Simulation summary

| compound | symmetry | theory | result |
|---|---|---|---|
| BaSrIn | #62 | r²SCAN | V/N 42.0 A^3/atom |
| Ba<sub>6</sub>Sb<sub>2</sub>I<sub>3</sub>Br | #12 | r2SCAN+rVV10 | 5d-projected local density of states at the Fermi level per eV per barium atom 0.70; 5s-projected local density of states at the Fermi level per eV per antimony atom 0.001; 5p-projected local density of states at the Fermi level per eV per antimony atom 0.067; 5p-projected local density of states at the Fermi level per eV per iodine atom 0.032; 4p-projected local density of states at the Fermi level per eV per bromine atom 0.026 |
| Cs<sub>5</sub>SbS<sub>4</sub>F<sub>2</sub> | #38 | r2SCAN+rVV10 shifted to the HSE06 gap | refractive index extrapolated to infinite wavelength 1.78; high-frequency dielectric constant 3.17; real refractive index (589 nm) 1.83; static electronic birefringence 0.022; birefringence (λ = 589 nm) 0.025; V-number 21 |
| Fe<sub>2</sub>SnBr<sub>6</sub>Cl<sub>2</sub> | #147 | r2SCAN+U+rVV10 | Fe-site μ<sub>spin</sub> magnitude (incl. SOC) 3.78 μB; Cl-site μ<sub>spin</sub> magnitude (incl. SOC) 0.19 μB |
| Mn<sub>3</sub>Rh<sub>4</sub>Zn | #47 | r²SCAN | nearest-neighbour bond length d(Rh–Zn) 2.60 Å; nearest-neighbour bond length d(Mn–Rh) 2.61 Å |
| SrPdPtGa<sub>2</sub> | #129 | r²SCAN | density of states at the Fermi level with spin-orbit coupling 0.45 per eV per atom |
| CsAgPuCl<sub>5</sub> | #15 | r2SCAN+rVV10 | heat of formation -1.97 eV atom⁻¹ |
| SiAsPo<sub>3</sub> | #148 | r2SCAN+rVV10 | reflectivity for light of wavelength 450 nm 62 %; reflectivity for light of wavelength 550 nm 59 %; reflectivity for light of wavelength 633 nm 59 %; reflectivity for light of wavelength 650 nm 59 % |